Computed values

4H-SiC, silicon vacancy defect adjacent to a phosphorus atom occupying a silicon lattice site, 4H polytype, charge -2, spin 1/2, on the hexagonal site of Si and the quasi-cubic site of Si, about C1 symmetry, nucleus: Si with 4 C at 1.83 to 1.91 Å, 1.83 Å from the atom with the most spin, the higher in isotropic coupling's size of 2 such; DD-PBE0 on HSE06 geometries (remark: the isotropic part lacks core polarization); isotropic ²⁹Si hyperfine coupling a 26.6 MHz; axial ²⁹Si hyperfine coupling b (A∥ = a + 2b) 0.96 MHz
isolated neutral N–P diatomic system, lowest electronic state located, positive if the negative end points away from P; scalar-relativistic r²SCAN; dipole moment (0.1 Å apart) 4.07 D; dipole moment (0.125 Å apart) -1.40 D; dipole moment (0.15 Å apart) -2.42 D; dipole moment (0.2 Å apart) -2.81 D; dipole moment (0.25 Å apart) -2.96 D; dipole moment (0.3 Å apart) -3.24 D
HfZrO4 (P21, no. 4), carbon atom occupying a zirconium lattice site, ordered alloy; r²SCAN with HSE06 band edges (remark: the carriers may be the host's own; a charge may not be stable; a further charge may be stable); highest stable charge 4 e; lowest stable charge -4 e
polar orthorhombic (Pca21) HfO2 with Gd on 6.25% of the cation sites, Si on 3.12% of the cation sites and compensating vacancies on 1.56% of the O sites, stress-free, one quasi-random Hf29Gd2SiO63 cell, single domain, axis 1 the long one and 3 along the polarization as counted from fluorite; r²SCAN+rVV10 (remark: not checked against measurements); elastic constant C11 353 GPa; elastic constant C22 383 GPa; elastic constant C33 389 GPa; elastic constant C23 129 GPa; elastic constant C13 118 GPa; elastic constant C12 139 GPa
dissociation of an isolated AlCl2Br molecule into AlClBr and Cl⁻ upon capture of a free electron; r²SCAN-D4//ωB97X-D3(BJ) (remark: not checked against measurements); thermochemical threshold energy at 0 K 1.26 eV
gaseous MoO(OEt)⁻, triplet, anion of: ethoxooxomolybdenum; r²SCAN-D4//ωB97X-D3(BJ) (remark: the singlet is spin-contaminated, so the true gap is probably about twice this); electronic energy of the singlet relative to the triplet 0.12 eV
clean Co(0001), intact adsorbed hexafluorobutadiene, surface coverage 1.19 nm⁻²; r²SCAN on r²SCAN+rVV10 geometries; work function with the adsorbate 5.24 eV
single As_Al defect in the first atomic layer of IrAl(110) (Al/Ir termination); RPBE on rescaled rev-vdW-DF2 geometries (remark: the same calculation in rev-vdW-DF2 missed its lab check on pure metals); substitution energy (As taken from gaseous AsH3 minus 3/2 H2, Al returned to solid Al) 0.44 eV; segregation energy (from the like site 4.4 Å deep, negative if this site is favored) -2.61 eV
C (Fd-3m, no. 227), migration of the Ge_{C}–Vac_{C} pair, path: the lowest for long-range travel, charge -2; PBEsol (remark: the same calculation in r2SCAN missed its lab check); migration volume (positive if pressure raises the barrier) 5.3 Å³; slope of the migration barrier with tensile biaxial strain in the (001) plane (minimum over orientations) -438 meV/%; slope of the migration barrier with tensile biaxial strain in the (001) plane (maximum over orientations) 103 meV/%; slope of the migration barrier with tensile strain under uniaxial stress along [110] (minimum over orientations) -216 meV/%; slope of the migration barrier with tensile strain under uniaxial stress along [110] (maximum over orientations) 283 meV/%
isolated neutral Mg–La diatomic system, lowest potential curve found, separated-atom asymptote set to zero; scalar-relativistic LDA (remark: not checked against measurements); interaction energy (0.25 Å apart) 7167.9 eV; interaction energy (0.3 Å apart) 4761.7 eV; interaction energy (0.35 Å apart) 3267.2 eV; interaction energy (0.4 Å apart) 2287.5 eV; interaction energy (0.45 Å apart) 1647.1 eV; interaction energy (0.5 Å apart) 1221.8 eV
amorphous Al2O3 surface with F at an areal density of 7.2 atoms/nm², C atom (bonded to 3 H and N; one of 6 alike) of intact adsorbed SiH(NMe2)3, surface coverage 0.90 nm⁻²; r²SCAN ΔSCF on r²SCAN+rVV10 geometries (remark: not checked against measurements; one small patch, and a learned potential made the glass; the surface is metastable, as it has a lower form); core-level C 1s binding-energy shift (relative to C bonded to 3 H and N in gaseous SiH(NMe2)3) 0.87 eV; initial-state part of the C 1s shift (relative to C bonded to 3 H and N in gaseous SiH(NMe2)3) 1.67 eV; final-state (screening) part of the C 1s shift (relative to C bonded to 3 H and N in gaseous SiH(NMe2)3) -0.80 eV
gaseous SnMe2I⁺, singlet, cation of: iododimethyltin; ωB97X-D3(BJ); Sn-C distance (center to ligand) 2.101 Å; Sn-I distance 2.557 Å; C-Sn-C angle 129 degrees; C-Sn-I angle 116 degrees
non-crystalline In–Ga–Zn oxide with [In]:[Ga]:[Zn] = 5:1:6, Zn atom (bonded to 5 O; 3.03 Å from the defect) at an O vacancy holding one H (charge -1; as H on metal; the missing O was bonded to 2 In and 2 Zn; nearest metals Zn at 1.8 Å, In at 2.0 Å, Zn at 2.3 Å, In at 2.7 Å and In at 3.7 Å); HSE06 on r²SCAN geometries (remark: such values missed their lab check; a learned potential made the glass; it may ionize in a larger cell; metals trap two of the electrons, and in HSE06 such forms are almost never as stable as charge +1); quadrupole coupling C_Q of ⁶⁷Zn 18.5 MHz
clean Cu(111), ordered monolayer of the carboxylic acid C7H5F9O2 (R-COOH → RCOO* + ½ H2, R = 1H,1H,2H,2H-perfluorohexyl), packing density 3.64 molecules/nm², 2 per supercell; rev-vdW-DF2 (remark: not checked against measurements); reaction energy per molecule (from the uncoated surface and the gas, negative if favourable) -0.99 eV; reaction energy per area (from the uncoated surface and the gas, negative if favourable) -3.6 eV/nm²; work function of the uncoated surface 5.05 eV
wurtzite Al0.67Sc0.33N with 8.33% Y on the cation sublattice, (0001) film, εxx = εyy = -2%, single SQS cell (Al28Sc16Y4N48); r²SCAN+rVV10 (remark: the same calculation in HSE06 missed its lab check); computed band gap (counting any defect levels) 3.52 eV
HfSiO4 (I41/amd, no. 141), phosphorus atom occupying a silicon lattice site, M_tot = 1 μ_B at q = 0, M_tot = 0 μ_B at q = -1; HSE06 (remark: one charge is never the lowest (negative U); it has rearranged away from the named sites; such energies were too low in their lab check); vertical emission energy if radiative (electron capture at charge 0) 0.13 eV; vertical photoionization energy (electron release from charge -1) 5.48 eV; vertical emission energy if radiative (hole capture at charge -1) 1.76 eV; vertical photoionization energy (hole release from charge 0) 7.11 eV